| Crystal | Symmetry | System | Functional | Remark | Result |
|---|---|---|---|---|---|
| Fe3Ga5O12 | R3, #146 | - | r2SCAN meta-GGA | the magnetic order is undecided | maximum atomic magnetic moment μ_max 3.83 Bohr magnetons; magnetisation μ0M 0.30 T; E(lowest non-FM order) − E(FM) -199 meV per magnetic atom |
| CrOsO4 | P21/c | - | r2SCANh | - | ΔHf -1.71 eV atom⁻¹ |
| PrCu3ScTc3O12 | R-3, #148 | transition: Curie | HSE06 fit to orders | - | TC^MFA (HSE06 total-energy mapping) 342 K; Curie-Weiss temperature from HSE06 energy mapping -557 K |
| BeH(BH4) | I-4, #82 | - | r2SCAN meta-GGA | - | theoretical density 0.61 g/cm3; energy above the convex hull of competing phases 22 meV per atom; E_coh 3.20 eV atom⁻¹ |
| Li2Co | R-3m, #166 | (11-20) facet | r2SCAN meta-GGA | - | specific surface energy 0.32 J/m^2 |
| AcFe2Ge2 | I4/mmm | - | r2SCAN meta-GGA | - | energy above the convex hull of competing phases 74 meV per atom; density of states at the Fermi level 0.53 per eV per atom |
| Sr2Co2O5 | Pnma | - | r2SCAN+U | - | theoretical density 5.17 g/cm3; energy above the convex hull of competing phases 1 meV per atom |
| Be37Si5P26 | C222, #21 | - | r2SCAN meta-GGA | - | ΔHf -0.28 eV atom⁻¹ |